DFT results

monoclinic Au9Pt2Ni [C2/m] was studied in DFT (r2SCAN), where its lattice parameter along the a axis equals 4.959 angstrom, its lattice parameter b equals 8.583 angstrom, its unit cell dimension c equals 9.494 angstrom, its mass density equals 18.54 g/cm^3, its mean distance to the closest neighbouring atom equals 2.799 angstrom and its β (conventional cell) equals 99.99 °.

Within DFT (r2SCAN), Ag5Al [P4/mmm] (at 3 GPa) is found to have a lattice parameter along the a axis of 2.889 angstrom, a unit cell dimension c of 11.84 angstrom, a mass density of 9.517 g/cm^3, a mean distance to the closest neighbouring atom of 2.809 angstrom, a minimum first-shell coordination distance d_min of Ag of 2.747 angstrom and a distance from silver to the furthest atom in its first coordination sphere of 2.906 angstrom.